Simulation summary

TiF$_4$/anatase TiO$_2$(101) adsorption system with a bare substrate, coverage 0.86 per nm², intact by r²SCAN+rVV10 (remark: not checked against measurements) → adsorption energy E$_{ads}$ (negative = exothermic) -1.59 eV
NH3 adsorbed on α-cristobalite SiO2(101) with 2.4 OSiMe3 and 2.4 OH per nm², coverage 0.61 per nm², intact by RPA@PBEsol//r²SCAN+rVV10 (remark: not checked against measurements; one of several forms of this termination) → adsorption energy E$_{ads}$ (negative = exothermic) -0.57 eV
SiH$_2$Cl$_2$/Si(111):CH$_3$, with each top-layer Si bonded to a single CH$_3$, coverage 0.87 per nm², intact by RPBE-D3//r²SCAN+rVV10 (remark: not checked against measurements) → adsorption energy E$_{ads}$ (negative = exothermic) -0.25 eV
BuPO3H2 adsorbed on amorphous HfO2 with 6.7 OH per nm², coverage 0.42 per nm², intact by HSE06-D3//r²SCAN+rVV10 (remark: not checked against measurements; one small patch, and a learned potential made the glass; at best metastable, as a reacted form is lower in r2SCAN+rVV10) → adsorption energy E$_{ads}$ (negative = exothermic) -2.10 eV
CHF$_3$/fluorinated α-Al$_2$O$_3$(0001) (15.3 bridging F nm⁻²), coverage 0.73 per nm², intact by rev-vdW-DF2//r²SCAN+rVV10 (remark: not checked against measurements) → adsorption energy E$_{ads}$ (negative = exothermic) -0.16 eV
H$_2$(ads) on Cl-precovered Rh(111) with an Cl areal density of 4.0 × 10^14 cm⁻², 1.01 nm² cell by RPBE//rev-vdW-DF2 (remark: the same calculation in rev-vdW-DF2 missed its lab check on clean surfaces) → E$_{ads}$ (negative if bound) -0.02 eV
F adatom on clean Cu(110), coverage 0.93 per nm² by rev-vdW-DF2 (remark: the same calculation in r2SCAN+rVV10 missed its lab check) → adsorption energy E$_{ads}$ (negative = exothermic) -4.38 eV, ΔE$_{ads}$ relative to ½ F$_2$(g) -3.20 eV
SiMe3F adsorbed on Si0.5Ge0.5(100)-(2×1), with one H on each dimer atom, coverage 0.82 per nm², intact by ωB97M-V//r²SCAN+rVV10 (remark: not checked against measurements; one random arrangement of the alloy) → adsorption energy E$_{ads}$ (negative = exothermic) -0.42 eV
SiMe3Cl adsorbed on β-Si3N4(0001) with 6.0 NH2 and 6.0 NH per nm², coverage 0.67 per nm², intact by RPA@PBEsol//r²SCAN+rVV10 (remark: not checked against measurements) → adsorption energy E$_{ads}$ (negative = exothermic) -0.31 eV
HCOOH on Ru(0001) precovered with 1.3 ethylbenzene molecules per nm², 1.59 nm² cell, PhEt: ethylbenzene by optB88-vdW//rev-vdW-DF2 (remark: the same calculation in rev-vdW-DF2 missed its lab check on clean surfaces) → E$_{ads}$ (negative if bound) -0.78 eV
F adatom on Mo(110) already carrying 10.7 C atoms/nm², 1.12 nm² cell by optB88-vdW//rev-vdW-DF2 (remark: the same calculation in rev-vdW-DF2 missed its lab check on clean surfaces; the surface itself rearranges; the layer rearranges into a lower form than its reference; may include a further rebuilding of the surface) → E$_{ads}$ (negative if bound) -5.66 eV, change in adsorbate binding energy from the clean surface (positive = weakened, negative = strengthened) -0.48 eV
CH2F2 adsorbed on Ir(111), with a quarter layer of O in fcc hollows (2×2), coverage 0.98 per nm², intact by vdW-DF2 (remark: not checked against measurements) → adsorption energy E$_{ads}$ (negative = exothermic) -0.29 eV
atomic O adsorbed on hydroxylated rutile SnO2(110), with 4.7 terminal OH and 4.7 bridging OH per nm², coverage 0.78 per nm² by ωB97M-V//r²SCAN+rVV10 (remark: not checked against measurements; depends on the slab's thickness; at best metastable, as a reacted form is lower in r2SCAN+rVV10; a bond of the surface opens) → adsorption energy E$_{ads}$ (negative = exothermic) -1.27 eV, ΔE$_{ads}$ relative to ½ O$_2$(g) 1.40 eV
CH$_3$OH/Co(0001) adsorption system by rev-vdW-DF2 (remark: this method missed its lab check) → E$_{ads}$ (negative if bound) -0.57 eV, formation energy referenced to gas-phase CH$_4$, H$_2$O and H$_2$ 0.60 eV
atomic Cl adsorbed on Ge(110), with one H on each top Ge atom, coverage 0.74 per nm² by rev-vdW-DF2//r²SCAN+rVV10 (remark: not checked against measurements; a bond of the surface opens) → adsorption energy E$_{ads}$ (negative = exothermic) -1.77 eV, ΔE$_{ads}$ relative to ½ Cl$_2$(g) -0.35 eV
(3-aminopropyl)triethoxysilane adsorbed on TiN(111), with a full layer of O in the places of the next N, and H on one O in three, coverage 0.62 per nm², intact by vdW-DF2 (remark: not checked against measurements; an idealized termination; at best metastable, as a reacted form is lower in r2SCAN+rVV10) → adsorption energy E$_{ads}$ (negative = exothermic) -1.63 eV
AlMe2Cl adsorbed on a free sheet of graphene, coverage 0.77 per nm², intact by rev-vdW-DF2//r²SCAN+rVV10 (remark: not checked against measurements; counts from the monomer, though the vapour can be largely dimers) → adsorption energy E$_{ads}$ (negative = exothermic) -0.48 eV